{"compound": "tetragonal Rh2ZnGe", "space_group": "P4/mmm, tetragonal", "method": "DFT (PBEsol)", "single-crystal elastic constant C13 [GPa]": 167.0, "single-crystal elastic constant C33 [GPa]": 261.1, "single-crystal elastic constant C44 [GPa]": 58.61, "Hill-averaged Poisson ratio": 0.373, "polycrystalline longitudinal sound velocity [km s⁻¹]": 5.135, "transverse sound velocity vt of the polycrystalline aggregate [km s⁻¹]": 2.309}
{"compound": "tetragonal FeRh5Ga4", "space_group": "P4/mmm, tetragonal", "method": "DFT (PBEsol)", "single-crystal elastic constant C13 [GPa]": 176.0, "single-crystal elastic constant C33 [GPa]": 300.8, "single-crystal elastic constant C44 [GPa]": 92.98, "largest atomic spin magnetic moment [Bohr magnetons]": 3.152, "Hill-averaged Poisson ratio": 0.338, "polycrystalline longitudinal sound velocity [km s⁻¹]": 5.486}
{"compound": "Ta3Mo2Fe", "space_group": "P4/mmm", "method": "DFT (PBEsol)", "single-crystal elastic constant C13 [GPa]": 156.6, "single-crystal elastic constant C33 [GPa]": 415.3, "single-crystal elastic constant C44 [GPa]": 64.36, "largest atomic spin magnetic moment [Bohr magnetons]": 0.956, "Hill-averaged Poisson ratio": 0.343, "polycrystalline longitudinal sound velocity [km s⁻¹]": 5.032}
{"compound": "tetragonal VNi8", "space_group": "I4/mmm, tetragonal", "method": "DFT (PBEsol)", "single-crystal elastic constant C13 [GPa]": 198.4, "single-crystal elastic constant C33 [GPa]": 314.5, "single-crystal elastic constant C44 [GPa]": 150.4, "largest atomic spin magnetic moment [Bohr magnetons]": 0.221, "Hill-averaged Poisson ratio": 0.308, "polycrystalline longitudinal sound velocity [km s⁻¹]": 6.412}
{"compound": "tetragonal Ni2Pd4AgBi", "space_group": "P4/mmm, tetragonal", "method": "DFT (PBEsol)", "single-crystal elastic constant C13 [GPa]": 148.6, "single-crystal elastic constant C33 [GPa]": 210.4, "single-crystal elastic constant C44 [GPa]": 62.12, "highest Γ-point phonon frequency of the simulation cell [cm⁻¹]": 215.0, "largest atomic spin magnetic moment [Bohr magnetons]": 0.318, "excess enthalpy over a mechanical mixture of P4/mmm Pd6AgBi and P4/mmm Ni6AgBi [meV/atom]": 29.97}
{"compound": "InAsO4", "space_group": "I41/amd", "method": "DFT (PBEsol)", "single-crystal elastic constant C13 [GPa]": 115.7, "single-crystal elastic constant C33 [GPa]": 350.9, "single-crystal elastic constant C44 [GPa]": 60.25, "Hill-averaged Poisson ratio": 0.326, "polycrystalline longitudinal sound velocity [km s⁻¹]": 6.117, "transverse sound velocity vt of the polycrystalline aggregate [km s⁻¹]": 3.109}
{"compound": "rhombohedral KAgF6", "space_group": "R-3m, rhombohedral", "method": "DFT (PBEsol)", "single-crystal elastic constant C13 [GPa]": 8.40, "single-crystal elastic constant C33 [GPa]": 42.06, "single-crystal elastic constant C44 [GPa]": 4.74, "Hill-averaged Poisson ratio": 0.329, "polycrystalline longitudinal sound velocity [km s⁻¹]": 2.714, "transverse sound velocity vt of the polycrystalline aggregate [km s⁻¹]": 1.369}
{"compound": "tetragonal Ti6IrCo", "space_group": "I4/mmm, tetragonal", "method": "DFT (PBEsol)", "single-crystal elastic constant C13 [GPa]": 118.2, "single-crystal elastic constant C33 [GPa]": 187.7, "single-crystal elastic constant C44 [GPa]": 88.46, "largest atomic spin magnetic moment [Bohr magnetons]": 0.713, "Hill-averaged Poisson ratio": 0.310, "polycrystalline longitudinal sound velocity [km s⁻¹]": 5.670}
{"compound": "tetragonal BZrN2Cl", "space_group": "I-4m2, tetragonal", "method": "DFT (PBEsol)", "single-crystal elastic constant C13 [GPa]": 95.41, "single-crystal elastic constant C33 [GPa]": 289.0, "single-crystal elastic constant C44 [GPa]": 16.00, "Hill-averaged Poisson ratio": 0.389, "polycrystalline longitudinal sound velocity [km s⁻¹]": 6.794, "transverse sound velocity vt of the polycrystalline aggregate [km s⁻¹]": 2.895}
{"compound": "Sn2PtSe6", "space_group": "P-31m", "method": "rVV10", "single-crystal elastic constant C13 [GPa]": 20.73, "single-crystal elastic constant C33 [GPa]": 30.32, "single-crystal elastic constant C44 [GPa]": 7.99, "Hill-averaged Poisson ratio": 0.287}
{"compound": "tetragonal ScRuPtSn", "space_group": "I-4m2, tetragonal", "method": "DFT (PBEsol)", "single-crystal elastic constant C13 [GPa]": 138.5, "single-crystal elastic constant C33 [GPa]": 268.9, "single-crystal elastic constant C44 [GPa]": 89.24, "Hill-averaged Poisson ratio": 0.298, "polycrystalline longitudinal sound velocity [km s⁻¹]": 5.028, "transverse sound velocity vt of the polycrystalline aggregate [km s⁻¹]": 2.697}
{"compound": "hexagonal Ti2Cu3Si", "space_group": "P6_3/mmc, hexagonal", "method": "DFT (PBEsol)", "single-crystal elastic constant C13 [GPa]": 97.14, "single-crystal elastic constant C33 [GPa]": 295.3, "single-crystal elastic constant C44 [GPa]": 88.62, "largest atomic spin magnetic moment [Bohr magnetons]": 0.913, "Hill-averaged Poisson ratio": 0.265, "polycrystalline longitudinal sound velocity [km s⁻¹]": 6.544}
{"compound": "rhombohedral La2PTe", "space_group": "R3m, rhombohedral", "method": "DFT (PBEsol)", "single-crystal elastic constant C13 [GPa]": 50.61, "single-crystal elastic constant C33 [GPa]": 124.0, "single-crystal elastic constant C44 [GPa]": 49.02, "Hill-averaged Poisson ratio": 0.279, "polycrystalline longitudinal sound velocity [km s⁻¹]": 4.327, "transverse sound velocity vt of the polycrystalline aggregate [km s⁻¹]": 2.394}
{"compound": "Nb2Co3Zn2", "space_group": "R-3m", "method": "DFT (PBEsol)", "single-crystal elastic constant C13 [GPa]": 102.5, "single-crystal elastic constant C33 [GPa]": 260.2, "single-crystal elastic constant C44 [GPa]": 23.52, "largest atomic spin magnetic moment [Bohr magnetons]": 0.852, "Hill-averaged Poisson ratio": 0.382, "polycrystalline longitudinal sound velocity [km s⁻¹]": 5.138}
{"compound": "TiNbPdZn", "space_group": "P4mm", "method": "DFT (PBEsol)", "single-crystal elastic constant C13 [GPa]": 128.7, "single-crystal elastic constant C33 [GPa]": 232.7, "single-crystal elastic constant C44 [GPa]": 65.28, "Hill-averaged Poisson ratio": 0.372, "polycrystalline longitudinal sound velocity [km s⁻¹]": 5.117, "transverse sound velocity vt of the polycrystalline aggregate [km s⁻¹]": 2.309}
{"compound": "hexagonal Mo2CSi", "space_group": "P-6m2, hexagonal", "method": "DFT (PBEsol)", "single-crystal elastic constant C13 [GPa]": 187.5, "single-crystal elastic constant C33 [GPa]": 539.3, "single-crystal elastic constant C44 [GPa]": 212.2, "Hill-averaged Poisson ratio": 0.257, "polycrystalline longitudinal sound velocity [km s⁻¹]": 7.878, "transverse sound velocity vt of the polycrystalline aggregate [km s⁻¹]": 4.503}
{"compound": "Cd8SeTe7", "space_group": "R3m", "method": "DFT (PBEsol)", "single-crystal elastic constant C13 [GPa]": 28.98, "single-crystal elastic constant C33 [GPa]": 68.94, "single-crystal elastic constant C44 [GPa]": 12.33, "Hill-averaged Poisson ratio": 0.349}
{"compound": "tetragonal Fe5Co3Pd2", "space_group": "P4/mmm, tetragonal", "method": "DFT (PBEsol)", "single-crystal elastic constant C13 [GPa]": 179.8, "single-crystal elastic constant C33 [GPa]": 268.9, "single-crystal elastic constant C44 [GPa]": 123.0, "largest atomic spin magnetic moment [Bohr magnetons]": 3.048, "Hill-averaged Poisson ratio": 0.314, "polycrystalline longitudinal sound velocity [km s⁻¹]": 5.802}
{"compound": "tetragonal WCo2Al", "space_group": "P4/mmm, tetragonal", "method": "DFT (PBEsol)", "single-crystal elastic constant C13 [GPa]": 174.2, "single-crystal elastic constant C33 [GPa]": 357.8, "single-crystal elastic constant C44 [GPa]": 185.1, "Hill-averaged Poisson ratio": 0.254, "polycrystalline longitudinal sound velocity [km s⁻¹]": 6.208, "transverse sound velocity vt of the polycrystalline aggregate [km s⁻¹]": 3.566}
{"compound": "AlB2N2P", "space_group": "I-4m2", "method": "DFT (PBEsol)", "single-crystal elastic constant C13 [GPa]": 136.1, "single-crystal elastic constant C33 [GPa]": 396.3, "single-crystal elastic constant C44 [GPa]": 197.8, "Hill-averaged Poisson ratio": 0.195, "Vickers hardness (empirical model) [GPa]": 24.97}
{"compound": "rhombohedral SrNiSi2", "space_group": "R-3m, rhombohedral", "method": "DFT (PBEsol)", "single-crystal elastic constant C13 [GPa]": 40.44, "single-crystal elastic constant C33 [GPa]": 118.2, "single-crystal elastic constant C44 [GPa]": 52.22, "Hill-averaged Poisson ratio": 0.252, "polycrystalline longitudinal sound velocity [km s⁻¹]": 5.861, "transverse sound velocity vt of the polycrystalline aggregate [km s⁻¹]": 3.376}
{"compound": "tetragonal LaAgOSe", "space_group": "P4/nmm, tetragonal", "method": "DFT (PBEsol)", "single-crystal elastic constant C13 [GPa]": 54.59, "single-crystal elastic constant C33 [GPa]": 87.32, "single-crystal elastic constant C44 [GPa]": 36.49, "Hill-averaged Poisson ratio": 0.287, "polycrystalline longitudinal sound velocity [km s⁻¹]": 4.169, "transverse sound velocity vt of the polycrystalline aggregate [km s⁻¹]": 2.277}
{"compound": "rhombohedral ordered Mg0.8Cd0.2Te", "space_group": "R3m, rhombohedral", "method": "DFT (PBEsol)", "single-crystal elastic constant C13 [GPa]": 25.98, "single-crystal elastic constant C33 [GPa]": 59.39, "single-crystal elastic constant C44 [GPa]": 10.46, "Hill-averaged Poisson ratio": 0.354, "polycrystalline longitudinal sound velocity [km s⁻¹]": 3.574, "transverse sound velocity vt of the polycrystalline aggregate [km s⁻¹]": 1.698}
{"compound": "tetragonal Ta5Mn4Fe", "space_group": "P4/mmm, tetragonal", "method": "r2SCAN meta-GGA", "single-crystal elastic constant C13 [GPa]": 139.9, "single-crystal elastic constant C33 [GPa]": 448.5, "single-crystal elastic constant C44 [GPa]": 95.60, "largest atomic spin magnetic moment [Bohr magnetons]": 1.370, "Hill-averaged Poisson ratio": 0.294, "polycrystalline longitudinal sound velocity [km s⁻¹]": 5.384}